crystal, space group, method, ∂Eg/∂p [meV/GPa], calculated band gap volume deformation potential [eV], calculated change in the smallest direct energy gap per unit volumetric strain [eV], bulk modulus [GPa]
C12H30N2O14, "P-1, triclinic", r²SCAN+rVV10, -68.3, 0.82, 0.90, 12.0
Ba1 Ge3 O10 Y2, "P21/m, monoclinic", DFT-r2SCAN, 40.6, -3.78, -3.27, 93.2